Relaxed structures from a DFT study of N on O's site near the interface of Al2O3 on Al0.25Ga0.75N(0001)

They can include metastable forms and reference structures, such as a clean host or a free molecule. Learned potentials proposed many of the starting structures, and made any amorphous part.

A periodic cell (Al71Ga56H4N76O78, charge +1), relaxed in r2SCAN:
285
Lattice="11.4785 0 0 -0.4415 11.47 0 -0.3357 -0.4538 23.5157" pbc="T T T"
N 3.465 0.869 0.026
N 5.54 3.169 0.035
N 2.495 3.996 0.13
N 10.916 4.786 0.14
N 7.799 5.484 0.064
N 0.772 10.074 0.07
N 0.331 1.672 0.204
N 8.697 2.393 0.164
N 4.673 6.278 0.206
N 6.883 8.586 0.183
N 6.51 0.156 0.319
N 1.704 7.072 0.292
N 10.001 7.835 0.347
N 3.913 9.316 0.257
N 9.08 10.912 0.33
Al 5.148 1.444 0.738
Ga 2.157 2.169 0.734
Ga 7.32 3.708 0.702
Ga 10.452 2.992 0.77
Ga 4.287 4.455 0.782
Ga 1.192 5.248 0.828
Ga 9.533 5.991 0.829
Ga 6.503 6.759 0.788
Ga 2.537 10.611 0.778
Ga 10.927 11.328 0.811
Al 8.258 0.712 0.892
Al 3.455 7.564 0.863
Ga 0.323 8.339 0.868
Ga 8.63 9.088 0.915
Al 5.633 9.829 0.865
N 5.162 1.387 2.677
N 2.144 2.161 2.706
N 10.507 2.96 2.717
N 7.385 3.719 2.692
N 4.305 4.483 2.735
N 6.509 6.791 2.74
N 3.387 7.55 2.745
N 2.541 10.659 2.733
N 8.23 0.676 2.767
N 1.228 5.296 2.774
N 9.597 6.004 2.775
N 0.382 8.296 2.804
N 8.711 9.084 2.826
N 5.647 9.885 2.75
N 10.938 11.362 2.753
Al 6.495 0.175 3.348
Al 3.436 0.925 3.346
Ga 5.629 3.186 3.332
Ga 0.359 1.688 3.364
Ga 8.726 2.467 3.362
Ga 2.539 3.968 3.357
Ga 10.94 4.738 3.394
Ga 7.819 5.495 3.37
Ga 4.742 6.276 3.369
Al 1.674 7.038 3.391
Ga 10.058 7.799 3.395
Ga 6.94 8.572 3.415
Ga 3.861 9.355 3.361
Ga 0.798 10.105 3.407
Ga 9.155 10.884 3.401
N 6.533 0.171 5.246
N 3.419 0.891 5.262
N 0.328 1.716 5.323
N 8.797 2.471 5.318
N 5.659 3.21 5.287
N 2.559 3.972 5.308
N 7.825 5.538 5.321
N 4.808 6.308 5.325
N 1.679 7.029 5.287
N 10.05 7.831 5.345
N 3.853 9.377 5.311
N 10.942 4.7 5.352
N 7.003 8.555 5.364
N 0.839 10.117 5.351
N 9.187 10.832 5.352
Ga 8.301 0.674 5.927
Ga 5.194 1.425 5.906
Ga 7.432 3.728 5.924
Ga 4.335 4.499 5.905
Ga 9.623 6.019 5.933
Al 6.548 6.8 5.919
Ga 3.442 7.573 5.935
Al 8.752 9.079 5.938
Ga 5.649 9.86 5.92
Al 2.567 10.625 5.93
Ga -0.072 -0.09 5.966
Ga 2.117 2.189 5.953
Al 10.519 2.953 5.954
Ga 1.24 5.25 5.962
Ga 0.365 8.318 5.951
N 6.577 6.803 7.806
N 8.794 9.093 7.834
N 2.605 10.603 7.829
N -0.017 -0.056 7.925
N 8.324 0.702 7.884
N 5.204 1.445 7.857
N 2.102 2.232 7.938
N 10.531 2.901 7.866
N 7.48 3.697 7.876
N 4.308 4.489 7.851
N 1.293 5.222 7.937
N 9.661 6.007 7.877
N 3.466 7.616 7.894
N 0.393 8.307 7.903
N 5.624 9.868 7.868
Ga 5.677 3.234 8.448
Ga 4.806 6.294 8.42
Ga 7.005 8.613 8.445
Ga 6.545 0.186 8.496
Ga 3.444 0.916 8.501
Al 0.371 1.69 8.528
Al 8.783 2.442 8.469
Al 2.61 3.977 8.501
Ga 10.958 4.715 8.516
Ga 7.883 5.517 8.476
Ga 1.714 7.038 8.54
Ga 10.102 7.789 8.517
Al 3.897 9.378 8.475
Ga 0.851 10.088 8.543
Ga 9.232 10.883 8.498
N 4.841 6.274 10.339
N 8.817 2.452 10.358
N 5.679 3.271 10.39
N 2.706 3.992 10.431
N 7.875 5.53 10.427
N 7.004 8.698 10.385
N 3.916 9.426 10.373
N 9.275 10.888 10.446
N 6.519 0.198 10.454
N 3.445 0.887 10.474
N 0.366 1.693 10.477
N 10.947 4.68 10.485
N 1.75 7.011 10.536
N 10.129 7.755 10.464
N 0.914 10.048 10.514
Ga 5.204 1.51 11.014
Ga 2.161 2.212 11.008
Al 10.498 2.918 11.025
Ga 7.478 3.717 10.952
Al 4.457 4.559 10.988
Ga 1.279 5.189 10.999
Ga 6.58 6.867 10.966
Ga 3.565 7.604 10.951
Ga 8.823 9.108 10.997
Al 5.662 9.908 10.983
Ga 0.006 -0.155 11.14
Ga 8.329 0.669 11.085
Al 2.619 10.606 11.121
Ga 9.614 5.983 11.164
Ga 0.403 8.259 11.177
H 8.313 0.621 12.616
O 6.81 7.323 12.739
O 4.096 7.529 12.708
O 5.47 9.91 12.738
O 4.881 2.042 12.844
O 7.462 3.433 12.82
O 4.839 4.761 12.753
O 9.212 9.044 12.838
O 10.47 2.89 12.851
O 1.125 4.914 12.853
O 2.698 10.831 12.925
O 1.995 2.304 12.967
O -0.138 10.876 12.973
N 9.217 6.031 13.082
O 0.335 7.993 13.101
Al 0.622 3.336 13.547
Al 5.798 3.422 13.642
Al 8.326 7.733 13.585
Al 4.12 6.092 13.724
Al 5.474 8.294 13.682
Al 8.893 2.955 13.844
Al 4.274 10.684 13.817
Al 3.473 2.125 13.949
O 10.492 5.808 13.881
Al 0.752 6.383 13.901
Al 10.736 9.387 13.868
Al 1.671 -0.193 14.197
O 2.555 6.25 14.467
O 8.735 1.338 14.628
O 5.557 0.418 14.814
O 6.998 8.593 14.772
O 4.227 3.487 14.867
O 5.233 6.769 14.867
O 4.285 9.271 14.86
O 3.105 0.751 15.035
Al 9.083 5.747 15.045
O 0.458 0.859 15.078
O 6.824 2.97 15.13
O 0.771 9.77 15.126
O 9.543 10.217 15.118
O 9.422 3.977 15.206
O 9.343 7.602 15.154
Al 10.186 0.478 15.264
O 0.683 3.381 15.294
Al 7.083 1.085 15.424
O 7.435 5.734 15.82
O 0.542 6.047 15.793
Al 8.058 9.548 15.841
Al 6.493 7.282 16.057
Al 11.049 4.544 16.164
Al 2.235 6.324 16.188
Al 4.495 0.759 16.364
O 7.308 11.036 16.385
Al 7.232 4.069 16.466
Al 3.94 8.991 16.531
Al 0.538 1.944 16.576
Al 4.181 3.862 16.607
O 2.374 8.045 16.685
O 10.302 1.295 16.801
Al 0.933 9.176 16.758
O 9.779 5.747 16.913
O 6.146 1.347 17.023
Al 9.534 7.517 17.017
O 7.882 8.245 17.085
O 3.758 2.254 17.176
O 3.031 5.121 17.206
O 5.21 7.904 17.211
O 10.781 8.749 17.33
O 3.899 10.639 17.273
O 5.726 4.353 17.374
O -0.206 3.44 17.547
O 8.452 3.708 17.717
Al 7.14 0.265 17.917
O 1.463 1.336 18.023
Al 9.564 2.367 17.972
O 1.512 9.815 18.351
Al 9.01 5.256 18.628
O 8.443 1.104 18.655
Al 3.23 2.222 18.868
O 9.627 7.148 18.929
Al 4.984 7.561 18.936
Al 10.242 9.242 19.013
Al 1.486 -0.079 19.119
O 5.86 10.672 19.053
O 2.053 3.597 19.215
Al 5.759 4.536 19.214
Al 2.788 5.248 19.216
O 1.514 6.561 19.192
O 3.661 8.712 19.226
O 8.64 10.033 19.212
Al 4.038 10.548 19.204
O -0.673 10.944 19.192
O 4.502 5.906 19.273
Al 0.226 3.378 19.351
O 3.353 0.501 19.475
O 10.506 2.077 19.486
O 10.586 4.86 19.499
Al 1.87 8.367 19.499
Al 9.797 0.396 19.584
O 4.721 3.127 19.607
O 7.446 5.121 19.591
Al 7.066 9.558 19.69
Al -0.289 6.594 19.752
O 6.423 7.975 19.79
O 0.066 8.437 19.973
O 1.543 -0.376 21.029
O 6.676 1.996 21.238
O 0.486 3.532 21.224
O 2.927 5.081 21.166
O 3.934 10.5 21.182
O 9.246 0.522 21.301
O 2.003 8.534 21.328
O 3.315 2.183 21.444
O 5.711 4.683 21.371
Al 5.165 2.806 21.469
O 8.887 3.768 21.478
Al 7.533 5.039 21.544
O 10.758 6.283 21.491
O 7.185 9.653 21.467
Al 3.134 0.35 21.57
O 7.964 6.834 21.608
O 4.763 7.542 21.585
O 9.966 9.186 21.624
Al 0.434 9.494 21.65
Al 8.293 2.034 21.791
Al 2.177 3.56 21.767
Al 10.54 4.456 21.761
Al 6.566 7.98 21.756
Al 4.378 5.809 21.861
Al 3.615 8.9 21.912
Al 9.563 7.458 22.046
Al 8.687 10.383 22.028
H -0.012 1.198 22.698
H 6.205 -0.316 22.808
H 1.339 6.637 22.787

A periodic cell (Al71Ga56H4N76O78, charge +1), relaxed in r2SCAN:
285
Lattice="11.4785 0 0 -0.4415 11.47 0 -0.3357 -0.4538 23.5157" pbc="T T T"
N 3.497 0.895 0.017
N 5.586 3.183 0.05
N 2.537 3.998 0.115
N 10.96 4.793 0.117
N 7.856 5.498 0.082
N 0.801 10.099 0.065
N 0.359 1.684 0.204
N 8.732 2.402 0.17
N 4.715 6.296 0.207
N 6.925 8.597 0.194
N 6.541 0.17 0.325
N 1.741 7.087 0.275
N 10.048 7.848 0.329
N 3.955 9.34 0.259
N 9.115 10.925 0.334
Al 5.179 1.46 0.732
Ga 2.183 2.181 0.723
Ga 7.361 3.724 0.699
Ga 10.484 3.01 0.758
Ga 4.325 4.472 0.766
Ga 1.23 5.259 0.798
Ga 9.584 6.004 0.811
Ga 6.545 6.767 0.781
Al 3.491 7.582 0.842
Ga 0.361 8.358 0.849
Ga 2.567 10.63 0.758
Ga 10.956 11.342 0.809
Al 8.288 0.722 0.89
Ga 8.672 9.094 0.901
Al 5.671 9.843 0.865
N 5.172 1.397 2.68
N 2.152 2.172 2.701
N 10.516 2.973 2.715
N 7.399 3.729 2.699
N 4.315 4.495 2.726
N 6.523 6.804 2.739
N 3.398 7.567 2.731
N 2.551 10.674 2.723
N 8.241 0.687 2.772
N 1.243 5.31 2.753
N 9.615 6.019 2.767
N 0.395 8.313 2.792
N 8.725 9.098 2.822
N 5.661 9.9 2.756
N 10.946 11.375 2.757
Al 6.503 0.189 3.346
Al 3.441 0.936 3.333
Ga 5.636 3.199 3.317
Ga 2.547 3.98 3.334
Ga 4.75 6.29 3.344
Ga 3.868 9.37 3.343
Ga 0.367 1.701 3.353
Ga 8.736 2.478 3.358
Ga 10.955 4.753 3.373
Ga 7.833 5.509 3.352
Al 1.684 7.052 3.367
Ga 10.072 7.814 3.376
Ga 6.952 8.585 3.402
Ga 0.808 10.12 3.394
Ga 9.162 10.896 3.397
N 6.524 0.185 5.259
N 3.403 0.9 5.255
N 0.313 1.723 5.317
N 8.782 2.478 5.331
N 5.64 3.219 5.28
N 2.541 3.979 5.289
N 10.93 4.711 5.335
N 7.809 5.552 5.309
N 4.791 6.322 5.304
N 1.665 7.045 5.267
N 10.035 7.849 5.33
N 3.838 9.394 5.3
N 0.825 10.132 5.346
N 6.989 8.57 5.359
N 9.168 10.846 5.365
Ga 8.285 0.686 5.932
Ga 5.167 1.436 5.891
Ga 2.098 2.198 5.936
Al 10.511 2.966 5.937
Ga 7.408 3.744 5.902
Ga 4.313 4.517 5.875
Ga 1.226 5.264 5.934
Ga 9.608 6.034 5.9
Al 6.524 6.813 5.897
Ga 3.427 7.587 5.909
Ga 0.347 8.331 5.931
Al 8.734 9.086 5.927
Ga 5.629 9.867 5.907
Al 2.55 10.636 5.923
Ga -0.086 -0.079 5.957
N 4.262 4.504 7.817
N 9.62 6.023 7.839
N 6.523 6.821 7.785
N 8.753 9.097 7.835
N 2.566 10.611 7.83
N -0.06 -0.051 7.932
N 5.149 1.449 7.853
N 2.055 2.232 7.921
N 10.504 2.913 7.854
N 7.428 3.711 7.863
N 1.26 5.239 7.907
N 3.432 7.632 7.866
N 0.347 8.321 7.884
N 5.58 9.878 7.87
N 8.285 0.712 7.95
Al 8.757 2.496 8.42
Ga 5.609 3.248 8.414
Ga 7.843 5.547 8.434
Ga 4.752 6.304 8.406
Ga 6.959 8.617 8.439
Ga 6.462 0.188 8.468
Ga 3.382 0.926 8.511
Al 0.333 1.693 8.535
Al 2.567 3.979 8.467
Ga 10.921 4.745 8.475
Ga 1.681 7.061 8.5
Ga 10.065 7.787 8.509
Al 3.849 9.378 8.476
Ga 0.813 10.091 8.538
Ga 9.215 10.858 8.484
N 4.758 6.28 10.327
N 8.775 2.511 10.355
N 5.566 3.273 10.35
N 2.64 3.987 10.378
N 10.895 4.716 10.421
N 7.818 5.557 10.365
N 6.936 8.702 10.376
N 3.86 9.424 10.379
N 6.458 0.218 10.512
N 3.361 0.89 10.486
N 0.299 1.676 10.49
N 1.695 7.046 10.476
N 10.063 7.765 10.454
N 0.846 10.051 10.506
N 9.196 10.884 10.519
Ga 8.275 0.717 10.671
Ga 7.337 3.769 10.853
Ga 1.233 5.22 10.883
Ga 6.499 6.854 10.936
Ga 5.091 1.541 11.047
Al 10.504 2.97 11.006
Al 4.355 4.572 10.989
Ga 3.494 7.598 10.984
Ga 8.734 9.063 11.037
Al 5.595 9.887 11.007
Ga 2.082 2.243 11.063
Al 2.549 10.6 11.12
Ga -0.04 -0.178 11.208
Ga 9.556 6.004 11.215
Ga 0.338 8.258 11.154
O 7.274 3.454 12.694
O 1.196 5.035 12.719
O 6.581 7.296 12.708
O 10.438 3.159 12.799
O 4.691 4.75 12.753
O 3.872 7.48 12.788
O 5.376 9.896 12.751
O 4.723 2.027 12.855
O 9.041 8.841 12.851
O 2.586 10.765 12.921
O 1.869 2.446 12.972
O -0.28 10.687 12.993
N 9.004 5.805 13.057
O 0.241 7.877 13.056
Al 8.858 3.94 13.357
Al 5.675 3.386 13.641
Al 8.148 7.465 13.552
H 8.339 0.141 13.68
Al 0.548 3.612 13.67
Al 5.348 8.252 13.712
Al 3.976 6.028 13.811
Al 0.855 6.39 13.803
Al 4.161 10.681 13.835
Al 3.295 2.166 14.002
Al 10.558 9.118 13.985
Al 1.125 11.133 14.198
O 8.532 0.898 14.252
O -0.285 5.349 14.674
O 2.413 6.181 14.687
O 5.47 0.391 14.811
O 6.984 8.494 14.756
O 4.144 3.516 14.866
O 5.12 6.732 14.921
O 4.261 9.266 14.874
O 3.032 0.708 15.022
O 0.391 0.798 14.979
Al 9.421 5.747 14.992
O 9.668 7.599 15.039
Al 10.143 0.424 15.125
O 6.682 2.881 15.087
O 9.031 3.937 15.079
O 0.739 9.642 15.146
O 9.461 10.165 15.103
Al 6.963 1.086 15.406
O 0.918 3.333 15.39
O 7.55 5.845 15.61
Al 7.993 9.518 15.844
Al 6.506 7.211 16.042
Al 7.505 4.1 16.184
Al 4.44 0.755 16.378
Al -0.019 4.712 16.372
O 7.231 11.003 16.364
O 10.129 1.419 16.538
Al 0.501 1.899 16.478
Al 2.377 6.359 16.457
Al 4.344 3.847 16.609
Al 4.029 9.019 16.57
O 2.509 8.11 16.748
Al 0.992 9.137 16.81
O 9.799 5.707 16.857
O 6.112 1.321 17.028
O 0.788 6.107 16.978
Al 9.658 7.498 16.987
O 7.992 8.175 17.005
O 3.794 2.269 17.203
O 5.933 4.395 17.236
O 5.304 7.93 17.235
O 3.29 5.118 17.316
O 10.812 8.8 17.349
O 3.926 10.65 17.295
O -0.197 3.369 17.536
O 8.49 3.715 17.683
Al 7.145 0.272 17.904
O 1.366 1.181 17.851
Al 9.593 2.374 17.91
O 1.577 9.799 18.402
O 8.492 1.075 18.602
Al 9.095 5.235 18.579
Al 3.429 2.279 18.939
O 9.729 7.117 18.897
Al 5.069 7.575 18.965
Al 10.267 9.202 19.036
Al 1.495 -0.076 19.073
Al 5.928 4.558 19.051
O 5.881 10.704 19.075
O 2.138 3.544 19.219
O 8.661 10.015 19.22
Al 4.058 10.567 19.21
O -0.65 10.904 19.243
Al 0.288 3.326 19.32
Al 2.928 5.217 19.253
O 4.665 5.906 19.325
O 3.745 8.723 19.275
O 3.373 0.54 19.445
O 10.543 2.04 19.439
O 1.706 6.557 19.402
O 10.671 4.827 19.487
Al 9.825 0.381 19.571
O 4.882 3.189 19.572
O 7.548 5.132 19.594
Al 1.95 8.363 19.553
Al -0.162 6.559 19.705
Al 7.085 9.614 19.734
O 6.5 8.01 19.815
O 0.126 8.413 19.981
O 1.581 -0.33 21.026
O 0.547 3.493 21.21
O 3.053 5.021 21.175
O 3.976 10.542 21.18
O 9.287 0.529 21.297
O 6.725 1.97 21.252
O 3.426 2.203 21.399
O 2.052 8.6 21.367
Al 5.264 2.859 21.475
O 8.939 3.761 21.479
O 5.809 4.683 21.459
Al 7.6 5.052 21.532
O 10.815 6.269 21.463
O 7.212 9.688 21.506
Al 3.174 0.377 21.554
O 8.019 6.846 21.618
O 4.821 7.561 21.603
O 10.008 9.195 21.614
Al 0.474 9.532 21.63
Al 2.24 3.543 21.748
Al 10.601 4.448 21.714
Al 8.343 2.035 21.791
Al 6.624 7.994 21.762
Al 4.471 5.812 21.853
Al 3.677 8.933 21.907
Al 9.634 7.454 22.016
Al 8.735 10.394 22.029
H 0.016 1.207 22.698
H 6.24 -0.298 22.815
H 1.37 6.658 22.77

A periodic cell (Al71Ga56H4N76O78, charge +2, net moment 1 μB), relaxed in r2SCAN:
285
Lattice="11.4785 0 0 -0.4415 11.47 0 -0.3357 -0.4538 23.5157" pbc="T T T"
N 3.493 0.883 0.027
N 5.578 3.176 0.051
N 2.531 3.999 0.133
N 10.948 4.792 0.132
N 7.839 5.491 0.083
N 0.804 10.09 0.075
N 0.358 1.682 0.199
N 8.721 2.4 0.167
N 4.712 6.29 0.21
N 6.918 8.588 0.195
N 6.537 0.163 0.317
N 1.737 7.08 0.281
N 10.038 7.842 0.335
N 3.948 9.328 0.256
N 9.115 10.919 0.339
Al 5.177 1.455 0.73
Ga 2.184 2.177 0.724
Ga 7.348 3.717 0.698
Ga 10.478 3.001 0.751
Ga 4.322 4.464 0.769
Ga 1.224 5.255 0.805
Ga 9.569 5.999 0.816
Ga 6.537 6.762 0.787
Al 3.488 7.575 0.844
Ga 0.356 8.35 0.849
Ga 2.57 10.622 0.764
Ga 10.958 11.341 0.805
Al 8.282 0.717 0.882
Ga 8.665 9.092 0.901
Al 5.665 9.838 0.857
N 5.178 1.395 2.676
N 2.162 2.169 2.701
N 10.523 2.968 2.708
N 7.403 3.731 2.707
N 4.323 4.492 2.731
N 3.406 7.563 2.733
N 5.664 9.898 2.747
N 2.561 10.672 2.724
N 10.954 11.374 2.749
N 8.243 0.685 2.762
N 1.249 5.305 2.76
N 9.616 6.015 2.782
N 6.529 6.799 2.752
N 0.401 8.309 2.792
N 8.728 9.095 2.821
Al 6.507 0.188 3.337
Al 3.452 0.934 3.333
Ga 0.378 1.698 3.344
Ga 8.745 2.472 3.338
Ga 5.639 3.192 3.311
Ga 2.557 3.973 3.333
Ga 4.752 6.285 3.344
Ga 3.876 9.368 3.341
Ga 10.964 4.743 3.363
Ga 7.836 5.506 3.359
Al 1.692 7.048 3.361
Ga 10.078 7.818 3.364
Ga 6.954 8.589 3.394
Ga 0.818 10.121 3.382
Ga 9.171 10.898 3.381
N 6.533 0.188 5.243
N 3.424 0.904 5.255
N 0.333 1.724 5.305
N 8.8 2.475 5.308
N 5.655 3.215 5.28
N 2.568 3.974 5.291
N 10.956 4.703 5.337
N 4.802 6.318 5.312
N 1.685 7.041 5.261
N 10.054 7.855 5.328
N 3.854 9.393 5.298
N 0.845 10.139 5.33
N 9.185 10.848 5.34
N 7.827 5.553 5.36
N 6.996 8.575 5.353
Ga -0.072 -0.077 5.939
Ga 8.297 0.681 5.917
Ga 5.188 1.432 5.903
Ga 2.116 2.193 5.934
Al 10.524 2.949 5.924
Ga 7.423 3.703 5.865
Ga 4.335 4.509 5.882
Ga 1.261 5.259 5.919
Ga 9.664 6.042 5.855
Al 6.52 6.836 5.873
Ga 3.442 7.593 5.903
Ga 0.38 8.342 5.9
Al 8.742 9.1 5.906
Ga 5.641 9.883 5.907
Al 2.569 10.641 5.913
N 10.52 2.895 7.838
N 4.303 4.501 7.833
N 6.542 6.826 7.807
N 0.392 8.331 7.848
N 8.757 9.112 7.807
N 2.595 10.62 7.817
N -0.037 -0.047 7.902
N 8.3 0.725 7.883
N 5.191 1.463 7.864
N 2.083 2.233 7.922
N 7.464 3.706 7.877
N 1.302 5.231 7.899
N 9.677 6.025 7.858
N 3.458 7.633 7.863
N 5.603 9.89 7.862
Ga 7.879 5.532 8.082
Ga 10.983 4.689 8.422
Ga 4.754 6.301 8.414
Ga 10.101 7.85 8.425
Ga 6.974 8.649 8.442
Ga 6.524 0.202 8.509
Ga 3.424 0.93 8.504
Al 0.359 1.684 8.526
Al 8.781 2.454 8.463
Ga 5.647 3.247 8.453
Al 2.608 3.968 8.469
Ga 1.702 7.06 8.481
Al 3.876 9.39 8.467
Ga 0.837 10.111 8.508
Ga 9.214 10.904 8.471
N 8.801 2.498 10.35
N 4.757 6.286 10.335
N 5.668 3.313 10.395
N 2.704 3.97 10.393
N 10.982 4.643 10.384
N 10.129 7.83 10.36
N 6.93 8.711 10.378
N 3.866 9.424 10.365
N 9.226 10.889 10.413
N 6.488 0.222 10.48
N 3.407 0.904 10.478
N 0.325 1.677 10.484
N 1.7 7.03 10.463
N 0.876 10.071 10.476
Ga 1.32 5.193 10.889
Ga 8.75 9.112 10.944
Ga 5.154 1.528 11.046
Al 10.489 2.917 11.04
Ga 7.444 3.678 11.017
Al 4.415 4.57 11.012
Ga 9.903 6.061 10.971
Ga 6.394 6.953 11.027
Ga 3.479 7.621 10.978
Al 5.582 9.939 11.034
Ga 8.309 0.68 11.069
Ga 2.11 2.219 11.057
Ga 0.394 8.306 11.122
Al 2.569 10.617 11.104
Ga -0.055 -0.186 11.16
N 7.85 5.654 11.184
N 8.602 6.044 12.337
H 8.407 0.697 12.599
O 1.076 4.981 12.71
O 7.322 3.275 12.813
O 4.746 4.771 12.774
O 6.424 7.45 12.77
O 3.774 7.487 12.792
O 8.989 8.946 12.757
O 5.234 9.967 12.761
O 4.72 2.013 12.859
O 10.397 2.97 12.864
O 2.515 10.778 12.892
O 1.87 2.417 12.975
O 0.154 7.839 12.999
O -0.298 10.684 12.96
Al 8.011 7.691 13.523
Al 0.512 3.514 13.64
Al 5.664 3.364 13.674
Al 8.776 2.823 13.783
Al 3.939 6.035 13.808
Al 0.761 6.356 13.795
Al 5.181 8.36 13.75
Al 10.496 9.162 13.873
Al 4.065 10.811 13.89
Al 3.299 2.146 13.997
Al 1.093 11.093 14.165
O 10.997 5.381 14.61
O 2.341 6.142 14.645
O 8.687 1.264 14.653
O 9.383 7.469 14.741
O 6.87 8.586 14.798
O 5.549 0.399 14.863
O 4.106 3.527 14.851
O 4.131 9.349 14.901
O 3.121 0.628 14.962
O 0.427 0.769 15.046
O 5.009 6.797 14.95
O 6.633 2.887 15.139
O 8.956 3.961 15.071
Al 9.243 5.708 15.088
O 0.682 9.59 15.106
O 9.44 10.131 15.093
Al 10.153 0.393 15.278
O 0.835 3.345 15.374
Al 7.044 1.072 15.478
O 7.425 5.807 15.596
Al 7.963 9.527 15.859
Al 6.432 7.231 16.024
Al 7.405 4.087 16.25
Al -0.089 4.721 16.316
Al 4.531 0.75 16.401
Al 2.335 6.353 16.419
O 7.29 11.012 16.448
Al 0.545 1.907 16.552
Al 4.309 3.857 16.601
Al 3.983 9.042 16.6
O 2.478 8.095 16.747
O 10.311 1.254 16.787
Al 0.939 9.082 16.77
O 9.707 5.724 16.871
O 0.708 6.15 16.859
O 7.962 8.147 16.982
O 6.158 1.333 17.088
O 3.799 2.254 17.137
Al 9.57 7.464 17.183
O 5.277 7.958 17.245
O 5.881 4.389 17.28
O 3.233 5.114 17.29
O 10.746 8.768 17.338
O 3.944 10.669 17.341
O -0.214 3.405 17.537
O 8.482 3.689 17.678
Al 7.17 0.283 17.976
O 1.505 1.317 17.98
Al 9.612 2.371 17.952
O 1.517 9.798 18.351
Al 9.048 5.184 18.635
O 8.489 1.115 18.676
Al 3.271 2.234 18.832
O 9.667 7.064 18.96
Al 5.047 7.582 18.971
Al 10.313 9.297 19.031
Al 1.538 -0.075 19.104
Al 5.853 4.533 19.104
O 5.907 10.695 19.119
O 2.096 3.587 19.209
O 8.686 10.024 19.218
O -0.627 10.977 19.215
Al 0.278 3.361 19.342
Al 2.9 5.223 19.256
O 4.621 5.916 19.316
O 3.721 8.738 19.27
Al 4.093 10.575 19.253
O 1.661 6.558 19.359
O 3.384 0.522 19.48
O 10.55 2.078 19.486
O 10.645 4.829 19.503
Al 1.928 8.365 19.526
Al 9.841 0.422 19.6
O 4.768 3.168 19.554
O 7.502 5.092 19.603
Al -0.19 6.56 19.733
Al 7.115 9.587 19.738
O 6.496 7.996 19.807
O 0.103 8.419 19.957
O 1.584 -0.356 21.032
O 6.702 1.984 21.233
O 0.539 3.516 21.23
O 3.019 5.039 21.183
O 3.979 10.529 21.203
O 9.286 0.529 21.315
O 2.037 8.576 21.35
O 3.389 2.196 21.446
Al 5.211 2.835 21.442
O 5.772 4.668 21.425
O 8.926 3.762 21.485
Al 7.573 5.034 21.542
O 10.812 6.273 21.482
O 7.237 9.66 21.506
Al 3.172 0.372 21.57
O 8.009 6.828 21.617
O 4.813 7.553 21.594
O 10.02 9.195 21.623
Al 10.587 4.449 21.737
Al 0.477 9.517 21.654
Al 8.319 2.035 21.787
Al 2.228 3.55 21.768
Al 6.617 7.98 21.765
Al 4.449 5.808 21.856
Al 3.66 8.916 21.907
Al 9.618 7.452 22.021
Al 8.742 10.39 22.039
H 0.018 1.208 22.692
H 6.229 -0.305 22.806
H 1.368 6.646 22.775
